{"compound": "FO₂V", "space_group": "Pnma, #62", "method": "r²SCAN and r²SCAN+rVV10", "total (electronic + ionic) dielectric constant": 12}
{"compound": "Cs₂ZnI₄ (cesium zinc iodide)", "space_group": "Pnma, #62", "method": "r²SCAN and r²SCAN+rVV10", "total (electronic + ionic) dielectric constant": 8}
{"compound": "6H-Ba₃Cr₂MoO₉", "method": "r²SCAN+U and HSE06", "total (electronic + ionic) dielectric constant": 19}
{"compound": "Cs3Fe2S4", "space_group": "Pnma", "method": "r²SCAN+rVV10 and HSE06", "total (electronic + ionic) dielectric constant": 9}
{"compound": "anti-Ruddlesden–Popper Bi₂Ca₄O", "method": "r²SCAN and r²SCAN+rVV10", "total (electronic + ionic) dielectric constant": 26}
{"compound": "SrZnF₄ (strontium zinc fluoride)", "space_group": "Cmc2₁, #36", "method": "r2SCAN meta-GGA", "total (electronic + ionic) dielectric constant": 11}
{"compound": "FeO₁₁P₃Si", "space_group": "R3̄c, #167", "method": "r²SCAN+U and HSE06", "total (electronic + ionic) dielectric constant": 6}
{"compound": "SrMn₂F₆ (strontium manganese fluoride)", "space_group": "C2/m, #12", "method": "r²SCAN+U and HSE06", "total (electronic + ionic) dielectric constant": 8}
{"compound": "BaF₇P", "space_group": "P1̄, #2", "method": "r2SCAN meta-GGA", "total (electronic + ionic) dielectric constant": 7}
{"compound": "Cs2Al2As2O7", "space_group": "Imm2", "method": "r2SCAN meta-GGA", "total (electronic + ionic) dielectric constant": 7}
{"compound": "HfI₄ (hafnium iodide)", "space_group": "C2/c, #15", "method": "r²SCAN and r²SCAN+rVV10", "total (electronic + ionic) dielectric constant": 7}
{"compound": "Sr₅Ti₅O₁₃ (strontium titanium oxide)", "space_group": "P1̄, #2", "method": "PBEsol+U", "total (electronic + ionic) dielectric constant": 66}
{"compound": "BaLu₂O₄ (barium lutetium oxide)", "space_group": "Fd3̄m, #227", "method": "r2SCAN meta-GGA", "total (electronic + ionic) dielectric constant": 16}
{"compound": "Mg₂MnN₃ (magnesium manganese nitride)", "space_group": "Cmc2₁, #36", "method": "r²SCAN and HSE06", "total (electronic + ionic) dielectric constant": 13}
{"compound": "AgZnAlF₆ (silver zinc aluminum fluoride)", "space_group": "P3̄1c, #163", "method": "r2SCAN meta-GGA", "total (electronic + ionic) dielectric constant": 6}
{"compound": "GePSb", "space_group": "Pm, #6", "method": "r²SCAN and r²SCAN+rVV10", "total (electronic + ionic) dielectric constant": 17}
{"compound": "spinel Lu₂MgS₄", "method": "r2SCAN meta-GGA", "total (electronic + ionic) dielectric constant": 12}
{"compound": "marcasite-type OsTe₂", "method": "r2SCAN meta-GGA", "total (electronic + ionic) dielectric constant": 23}
{"compound": "Cd4Te3S", "space_group": "Pmm2", "method": "r²SCAN and r²SCAN+rVV10", "total (electronic + ionic) dielectric constant": 10}
{"compound": "olivine-type Ca₂S₄Si", "method": "r2SCAN meta-GGA", "total (electronic + ionic) dielectric constant": 8}
{"compound": "CuGaSTe", "space_group": "Cc, #9", "method": "r2SCAN meta-GGA", "total (electronic + ionic) dielectric constant": 12}
{"compound": "BaFeCr₂O₈ (barium iron chromium oxide)", "space_group": "C2/m, #12", "method": "r²SCAN+U and HSE06", "total (electronic + ionic) dielectric constant": 12}
{"compound": "akimotoite (MgO₃Si)", "space_group": "R3̄, #148", "method": "r2SCAN meta-GGA", "total (electronic + ionic) dielectric constant": 9, "measured": "MgO3Si (phase not stated): static permittivity = 6 (ceramic, at 1 MHz)"}
{"compound": "Ba₂CrNbO₆ (barium chromium niobium oxide)", "space_group": "P6₃/mmc, #194", "method": "r²SCAN+U and PBEsol+U", "total (electronic + ionic) dielectric constant": 33}